First-principles data

## Cs1 P1 Pb1 S4 (Pnma)
the Bethe-Salpeter equation (on r²SCAN's bands) results
lowest singlet exciton binding energy from the Bethe–Salpeter equation: 0.525 eV